First-principles data

At the RPBE on r²SCAN+rVV10 geometries level, single magnesium adatom on suspended monolayer PtSe2 (1T polytype) without defects (remark: the same calculation in r2SCAN+rVV10 missed its lab check; may not be converged) shows a depth of the deepest binding site below the free-atom energy (positive if bound) of 1.33 eV and a transition-state energy for penetration relative to the free atom of 0.68 eV. According to rev-vdW-DF2, Cu(111) with adsorbed PCH3 has a q_ads (Bader) of -0.14 e, a ΔWF on adsorption, 0.9 nm² per adsorbate of -0.66 eV and a highest harmonic vibrational frequency of the adsorbate of 3040 cm-1. According to DFT (PBEsol), polar Pca2₁ ZrO2 with cation-site fractions of 6.25% Y and 6.25% Ta (zero stress, single Zr28Y2Ta2O64 SQS, homogeneous polarization switching via the tetragonal phase) (remark: the same calculation in r2SCAN+rVV10 missed its lab check; real films switch at far lower fields) has an intrinsic coercive field from max. dE/dP along the path, forward switching of 10.7 MV/cm and an Ec (intrinsic, max. path slope, backward) of 9.8 MV/cm. According to scalar-relativistic r²SCAN, the Ti–Mn pair (neutral atoms, isolated) (lowest-energy spin-unrestricted solution found) has a ⟨S**2⟩ at r = 0.5 Å of 3.75, a ⟨S**2⟩ at r = 0.6 Å of 0.76, a ⟨S**2⟩ at r = 0.7 Å of 0.75, a ⟨S**2⟩ at r = 0.8 Å of 0.75, a ⟨S**2⟩ at r = 0.9 Å of 0.75 and a ⟨S**2⟩ at r = 1 Å of 0.75. At the PBEsol + Boltzmann transport level, FeB-type TiSi (remark: the same calculation in r2SCAN missed its lab check) shows an electron-phonon resistivity at 295 K along [100] of 19.4 uOhm cm, a phonon-limited electrical resistivity along b at 295 K of 19.6 uOhm cm, a phonon-limited electrical resistivity along c at 295 K of 18.7 uOhm cm and an average electrical resistivity over crystal directions at 295 K, phonon scattering only of 19.2 uOhm cm. At the rev-vdW-DF2//PBE0-D3(BJ) level, the gas-phase reaction SiBr3CH3 → SiBr3 + CH3 (remark: not checked against measurements) shows a reaction enthalpy ΔrH at T = 298 K of 351.0 kJ mol⁻¹. At the DFT (r2SCAN) level, polar orthorhombic (Pca21) ZrO2 with Lu on 6.25% of the cation sites and compensating vacancies on 1.56% of the O sites ((111) film at 0% biaxial strain, one quasi-random Zr30Lu2O63 cell) (remark: not checked against measurements) shows a direction-averaged clamped-strain static permittivity of 25.6, a static relative permittivity εr along the film normal at constant strain of 25.3, a mean high-frequency relative permittivity of 4.95, a long-axis (a) static dielectric constant, strain-clamped of 21.5, a static relative permittivity εr along the b axis at constant strain of 27.2 and a static dielectric constant parallel to the polarization axis c at constant strain of 28.3. According to B2GP-PLYP-D3(BJ)//ωB97X-D3(BJ), the gas-phase dissociative ionization e⁻ + TiCpF → TiF⁺ + Cp + 2 e⁻ (remark: not checked against measurements) has an Eth (thermochemical, 0 K) of 11.42 eV. According to DFT (PBEsol), GaN (space group P63mc) (wurtzite structure, in compression along [10-10], other stresses relaxed) has a true compressive stress at 12% compression of 30.5 GPa, a true compressive stress at 14% compression of 33.2 GPa, a true compressive stress at 16% compression of 34.6 GPa, a true compressive stress at 18% compression of 34.1 GPa and a true compressive stress at 20% compression of 29.4 GPa. According to DFT (r2SCAN), a free-standing (100) slab, 3.13 nm thick, of cubic RhAl (space group Pm-3m, cubic) (21 atomic planes, both outermost planes Al, [010] transport at 300 K, from projections onto atom-centered spheres) (remark: magnetic here, unlike the bulk, perhaps spuriously) has a proportion of conductance from surface states in the ballistic limit (weight within 5 Å of the surface exceeding 75%) of 7 %. At the PBEsol ΔSCF on r²SCAN+rVV10 geometries level, a C atom (in C2H5Zn; bonded to 2 H, C and Zn) of reacted ZnEt2 (split into C2H5Zn (on Ru) and C2H5 (on Ru)) on bare, unpassivated (110) RuAl (surface coverage 1.00 nm⁻²) (remark: not checked against measurements; other products may be lower) shows a core-level C 1s binding-energy shift (relative to C bonded to 2 H, C and Zn in gaseous ZnEt2, after adding the adsorbate-free surface's work function) of -1.49 eV. According to DD-r²SCAN, Fe_{i}-B_{Si} in diamond cubic Si (lowest-energy configuration for each charge state) has a (+/0) thermodynamic transition level above the valence band edge of 0.01 eV, a pressure coefficient of ε(+1/0) − EV of -14 meV/GPa and a rate of change with pressure of EC − ET for the (+1/0) level of -3 meV/GPa. At the r²SCAN+rVV10 level, the reaction O-Hf(C5H5)(NMe2)2* + H2O → O-Hf(NMe2)2(OH)* + CpH (co-reactant's ligand exchange; following O-H* + HfCp(NMe2)3 → O-Hf(C5H5)(NMe2)2* + HNMe2; the grafted Hf is bonded to one O of the surface) on α-cristobalite SiO2(101) with 4.9 single Si-OH groups per nm² (1.63 nm² supercell) shows a d(H–C) at the TS (bond formed) of 1.34 Å, a d(Hf–O) at the TS (bond formed) of 2.06 Å, a transition-state interatomic distance of the O–H bond broken in the reaction of 1.29 Å, a length of the shortest of 5 scissile Hf–C bonds in the TS geometry of 3.03 Å, a length of the longest of 5 scissile Hf–C bonds in the TS geometry of 4.09 Å and a lower limit of the transition-state imaginary frequency of 917 cm-1. At the DFT (r2SCAN) level, an O vacancy near the interface of amorphous Al2O3 on ZnO(11-20) (5.3 Å into the amorphous Al2O3 from interface 1, total charge +1, reaction: H in the O vacancy → the vacancy + H on a nearby anion) (remark: one path at one site in one model; the products have a lower arrangement; only H's modes are counted; not checked against measurements) shows a zero-point energy correction to the forward activation energy, with hydrogen of -0.039 eV, a zero-point vibrational energy (ZPVE) correction to the forward barrier height, deuterium case of -0.027 eV, a ZPVE correction to the reverse reaction barrier with H of -0.145 eV, a ZPE correction to the reverse activation energy (D) of -0.102 eV, a zero-point energy of the products minus that of the reactants, with hydrogen of 0.106 eV and a ΔZPE of reaction for D of 0.075 eV. According to LAK ΔSCF on r²SCAN geometries, an In atom (with a share of the trapped electrons; neighbours O at 2.14, 2.19 and 2.25 Å; nearest metal In at 2.97 Å; 1.51 Å from the defect) at an O vacancy (charge 0; the missing O was bonded to 3 In and 1 Ga; nearest metals In at 1.5 Å, In at 2.1 Å, Ga at 2.5 Å, In at 2.8 Å and Ga at 3.5 Å) in amorphous InGaZnO4 (remark: not checked against measurements; a learned potential made the glass) has an In 3d binding energy relative to the average for indium in the defect-free film of -0.50 eV. At the ωB97X-D3(BJ) level, gaseous CClBrI (name: bromochloroiodomethyl radical) shows a spin population (Hirshfeld) of the bromine atom of 0.13 and a spin population (Hirshfeld) of the iodine atom of 0.12. At the PBE0-D3(BJ)//ωB97X-D3(BJ) level, the gas-phase ionizing electron–RuH2Cl collision yielding Cl + RuH2⁺ + 2e with the ion in a rearranged structure (remark: not checked against measurements; a species has a lower, rearranged form) shows an Eth (thermochemical, 0 K) of 10.83 eV. At the PBE0-D3(BJ)/SMD//B3LYP-D4 level, the aqueous cleavage of the Si-B bond of SiH2(OH)-BH3⁻ (a cluster model of boron-doped silicon) by HF (3 further explicit waters, etchant at 1 mol/L, direct path with no adduct) (remark: this method missed its lab check; no saddle was found, so a constrained structure stands in for it) shows a Gibbs energy of the second transition state relative to the separated reactants (Si-F forms and Si-B breaks, 25 °C) of 49.9 kJ/mol. At the hybrid DFT (HSE06) level, Fe-doped wurtzite AlN with Fe on 16.7% of cation sites (σ = 0, single SQS configuration, Al40Fe8N48) (remark: not checked against measurements; an electronic state is unsure) shows a unit-cell edge length a of 3.129 Å and a cell parameter c of 5.002 Å. At the ωB97M-V//r²SCAN+rVV10 level, the reaction Zr* + 4 F* + 2 Sn(acac)2(g) → Zr vacancy + ZrF2(acac)2(g) + 2 SnF(acac)(g) at a top Zr atom (originally bonded to 6 F) on β-ZrF4(100) (1.54 nm² cell) (remark: r2SCAN+rVV10 missed its lab check on which materials etch) shows an overall reaction energy, normalised to the number of atoms removed of 2.59 eV. According to r²SCAN-D4//ωB97X-D3(BJ), dissociative electron ionisation of an isolated BFBr2 molecule giving neutral BBr2, F⁺ and 2 outgoing electrons (remark: not checked against measurements) has an Eth (thermochemical, 0 K) of 24.37 eV. According to r²SCAN+rVV10, B on N's site in free-standing monolayer h-BN (remark: the conduction band edge is a weakly bound state; such values missed their lab check) has a (+/0) thermodynamic transition level below the conduction band edge of 5.64 eV and a (0/-) thermodynamic transition level below the conduction band edge of 2.09 eV. At the ωB97M-V/SMD//B3LYP-D4 with no outer waters level, the aqueous half-reaction [Pd(OH)4(H2O)2] + 2 H⁺ + 2 e⁻ ⇌ [Pd(OH)2(H2O)2] + 2 H2O (remark: this method missed its lab check; the method's mean absolute error on like measurements is 0.49 V) shows a standard reduction potential on the SHE scale of 1.66 V. According to r²SCAN+rVV10, a surface O atom (bonded to S of the adsorbate; 1.1 Å below the adsorbate-free surface's top heavy atom) beside reacted SF4 (split into F2OS (with O from the slab, with no bond to the surface), HF (with H from the slab, with no bond to the surface) and F (on Al)) on amorphous Al2O3 bearing 7.2 OH groups per square nanometer (surface coverage 0.90 nm⁻²) (remark: one small patch, and a learned potential made the glass; the surface is metastable, as it has a lower form; other products may be lower) has a bond length between surface O and adsorbate S of 1.44 Å. According to ωB97M-V//ωB97X-D3(BJ), the gas-phase dissociation ZrCl2(NMe2)2 → ZrCl2(NMe2) + NMe2 (remark: not checked against measurements) has a BDE(0 K) of 3.78 eV. According to PBE0-D3(BJ)//ωB97X-D3(BJ), fragmentation of a free Zn(SiH3) molecule into Zn⁺ + SiH3⁻ by inelastic electron scattering (remark: not checked against measurements) has an Eth (thermochemical, 0 K) of 8.66 eV. According to ωB97M-V//ωB97X-D3(BJ), the reaction AsH2I(g) + e⁻ → AsHI(g) + H⁻(g) (remark: not checked against measurements) has an Eth (thermochemical, 0 K) of 2.15 eV. At the ωB97M-V/SMD//B3LYP-D4 level, intermediate 2 of the GeH2(SiH3)-OH + HF2⁻ reaction in water (Ge–O scission, cluster model of SiGe) (3 further explicit waters, etchant at 1 mol/L, associative path; at this point: adduct) shows a Ge–O(leaving group) Wiberg bond index of 0.22, an IAO charge on the central Ge atom of 0.69 e, an IAO partial charge of the leaving oxygen atom of -0.78 e and a Wiberg index of the Ge–F bond just formed of 0.47. According to PBE0-D3(BJ)/SMD//B3LYP-D4, aqueous-phase scission of the silicon–germanium bond in Si(GeH3)2(OH)-GeH3 (a molecular model for SiGe) by HF (extra explicit waters: 3, etchant: 1 M, mechanism: associative) (remark: this method missed its lab check; ωB97M-V's barriers for Ge and SiGe are far above those from measured etch rates) has an overall free-energy barrier ΔG‡ (25 °C, largest climb from the reactants or any earlier minimum) of 78.3 kJ mol⁻¹ and a log10 of the per-bond transition state theory rate in s⁻¹ at 25 °C in 1 M etchant of -0.9. At the binary-encounter-Bethe (BEB) theory on Hartree-Fock orbitals with an ωB97M-V threshold level, gaseous CHF2Cl (name: chlorodifluoromethane) shows a σ_max (total electron-impact ionization) of 6.52 Å². According to r²SCAN-D4/SMD//B3LYP-D4, the aqueous reaction CH3C(O)OOH + H16OSi10 (SMILES O[SiH]1[SiH]2[SiH2][SiH]3[SiH2][SiH]([SiH2]2)[SiH2][SiH]1[SiH2]3) → CH3COOH + H16O2Si10 (SMILES O[SiH]1O[SiH]2[SiH2][SiH]3[SiH2][SiH]([SiH2]2)[SiH2][SiH]1[SiH2]3) (in pure water, 1 M undissociated molecules, continuum solvation only) (remark: checked against only a few measurements) has a Gibbs free energy of reaction at 25 °C of -481.6 kJ mol⁻¹. At the PBE0-D3(BJ) level, gaseous SiCl3(OMe) shows a dipole moment μ of 1.89 D, a highest occupied molecular orbital (HOMO) energy of -9.09 eV, a calculated ΔE_HOMO-LUMO of 8.67 eV, an E_ZPE of 127.5 kJ mol⁻¹, a S⦵(298 K) of 384 J/(mol K) and a harmonic wavenumber of the strongest infrared band of 1150 cm-1.